First-principles data

Formula & Space group & System & Functional & Remark & Energy relative to the P-4m2 order [meV/atom] \\
\hline
CsK$_3$S$_2$ & I-42d & - & DFT-r2SCAN & - & -4.583 \\
As$_2$Ga$_4$NP & I-42m & - & DFT-PBEsol & - & -5.796 \\
BGa$_3$P$_4$ & P-4m2 & Pmm2 order & DFT-HSE06 & doubtful: it includes the strain energy of another functional's geometry & 0.010 \\
As$_2$BiIn$_4$Sb & C222 & C222 order & DFT-PBEsol & - & 0.414 \\
Ag$_2$Al$_2$NiRhTi$_2$ & F222 & - & rev-vdW-DF2 & doubtful: it includes the strain energy of another functional's geometry & 76.73 \\
Hg$_4$SSe$_2$Te & I-42m & - & SCAN+rVV10 & doubtful: it includes the strain energy of another functional's geometry & 1.370 \\
AsIn$_4$PSb$_2$ & I-42m & - & DFT (LDA) & doubtful: it includes the strain energy of another functional's geometry & -6.681 \\
As$_2$BaCdCs$_2$ & Pccm & - & DFT-HSE06 & - & -8.063 \\
CaMgRb$_2$Sb$_2$ & I4mm & - & DFT-r2SCAN & - & 6.092 \\
Al$_2$Co$_2$IrMn$_2$Pd & Pmmm & - & optPBE-vdW & doubtful: it includes the strain energy of another functional's geometry & 28.26 \\
CdHgSeTe & Pmm2 & Pmm2 order with 67% unlike pairs & PET-OMat-S (machine-learned potential) & - & 1.491 \\
GaIn$_3$Sb$_4$ & I2$_1$2$_1$2$_1$ & - & DFT-PBEsol & - & -4.229 \\